Calculated properties

Q: What does DFT-PBEsol give for Au5Cu4 [I4/mmm]?
A: The average volume per atom is 14.6 Å^3/atom.

Task: estimate the PET-MAD-S 1.6 (machine-learned potential) result for HfTa2Mo3C6 [No. 123].
Answer: elastic stiffness constant C44 80.52 GPa, Poisson's ratio (Voigt–Reuss–Hill average) 0.305, longitudinal sound velocity v_l (polycrystalline) 6.244 km s⁻¹, polycrystalline transverse sound velocity 3.308 km s⁻¹ and θ_D from elastic constants 496.9 K

Q: What does DFT (r2SCAN) give for epsilon-Fe2N-type V2C?
A: The density of states N(E) averaged over approximately E_F ± 0.2 eV is 0.483 states/eV per atom.

Task: estimate the DFT (r2SCAN) result for InGa5P4As2 [P3m1] (on the lattice of InAl5P4As2).
Answer: mean nearest-neighbor separation 2.405 Å and Ga-site bond length averaged over the 4 nearest neighbours 2.411 Å

Q: What does PET-MAD-S 1.6+D3(BJ) (machine-learned potential) give for AcZn2PN4 [No. 121]?
A: The G_Hill is 69.96 GPa, the aggregate Young's modulus Y (VRH) is 184.4 GPa, the elastic stiffness constant C11 is 277.2 GPa, the elastic stiffness constant C12 is 137.3 GPa, the elastic stiffness constant C13 is 132.8 GPa and the elastic stiffness constant C33 is 189.1 GPa.

Task: estimate the r2SCAN+D4 result for ZnGa2O4 [No. 74].
Answer: average volume per atom 10.2 Å^3/atom

Task: estimate the PET-OMAD-S+D3(BJ) (machine-learned potential) result for ordered Hg0.5Cd0.5Se0.75Te0.25 [No. 6] ((100) biaxial strain, ε = -0.75%) (remark: without LO-TO splitting).
Answer: top zone-centre optical mode 201 cm^-1

Q: What does DFT-PBEsol give for ZrSeH2 [No. 160]?
A: The bulk modulus B is 110 GPa.

Q: What does r2SCAN+SOC give for Cu3Al5 [No. 38]?
A: The average volume per atom is 14.0 Å^3/atom.

Task: estimate the DFT-PBEsol result for AgTlSnCl3F3 [No. 1].
Answer: electron effective mass 1.22 m₀

Task: estimate the DFT-PBEsol result for ScHf2N3 [No. 164] (remark: without LO-TO splitting).
Answer: top zone-centre optical mode 541 cm^-1

Q: What does DFT (r2SCAN) give for Y6Zn3AlGa2 [No. 71] (uniaxial [001] strain of +3.6%, laterally clamped)?
A: The calculated bandgap is 0.00 eV.

Q: What does SevenNet-l3i5 (machine-learned potential) give for BaPb2O3 [No. 74]?
A: The average volume per atom is 24.4 Å^3/atom.

In experiments on unstrained TiSe2 (hexagonal, P-3m1), the density is 5.26 g/cm³.
Q: What does DFT (r2SCAN) give for TiSe2 [No. 60] ((001) biaxial strain, ε = -1.6%)?
A: The lattice parameter a is 5.635 Å, the b-axis lattice constant is 7.264 Å, the unit cell dimension c is 6.330 Å, the ρ_calc is 5.275 g/cm3, the mean nearest-neighbor separation is 2.460 Å and the d_min(Ti–first shell) is 2.460 Å.

Q: What does PET-OMat-S (machine-learned potential) give for In2AlP2N [No. 8] (remark: without LO-TO splitting)?
A: The top zone-centre optical mode is 653 cm^-1.

Task: estimate the hybrid DFT (HSE06) result for chalcopyrite AgGaSe2 [I-42d] (+2.4% uniaxial strain along [110], other dimensions held).
Answer: lowest ω_opt(Γ) (< 0 if imaginary) 32.30 cm^-1

Task: estimate the r2SCAN-L result for Ta3Te [Pm-3n].
Answer: density of states N(E) averaged over approximately E_F ± 0.2 eV 0.527 states/eV per atom

Q: What does r2SCAN+rVV10 give for CoTeI [No. 59] (uniaxial [100] strain of +2.4%, laterally clamped)?
A: The lowest ω_opt(Γ) (< 0 if imaginary) is 51.26 cm^-1.

Q: What does DFT (r2SCAN) give for AlB3N4 [No. 115] (uniaxial strain ε = +3% along [110]) (remark: without LO-TO splitting)?
A: The top zone-centre optical mode is 1164 cm^-1.

Q: What does MACE-MPA-0 (machine-learned potential) give for NbV2C2 [R-3m]?
A: The bulk modulus B is 230 GPa.

Task: estimate the DFT-PBEsol result for La2Co2Al [Immm].
Answer: average volume per atom 19.6 Å^3/atom

Task: estimate the PET-MAD-S 1.6 (machine-learned potential) result for Y2AgCu [No. 123].
Answer: average volume per atom 22.4 Å^3/atom

Task: estimate the TASK result for ordered KSrAs0.5P0.5 [No. 115] (remark: doubtful).
Answer: directional harmonic mean hole mass ⟨1/m_h*⟩⁻¹ 1.726 m₀

Q: What does r2SCAN+rVV10 give for Cs2SrMnI5Br [No. 107]?
A: The net magnetic moment μ is 0.50 μ_B/atom.